When La4Rh3Zn (Pmm2) is calculated with r²SCAN, the DOS at the Fermi level is 0.68 per eV per atom.

We ran r²SCAN+U on SrCaFeSnO6 (F-43m) and found that its DOS at the Fermi level is 0.14 per eV per atom.

When SrCu4Au8 (I4/mmm) is calculated with r²SCAN, the DOS at the Fermi level is 0.25 per eV per atom.

When ScIrSi3 (I4mm) is calculated with r²SCAN, the DOS at the Fermi level is 0.27 per eV per atom.